DFT results

Task: estimate the GLLB-SC result for Cs2NaYCl6 (space group Fm-3m) (at 1 GPa).
Answer: m_e* 1.27 m_e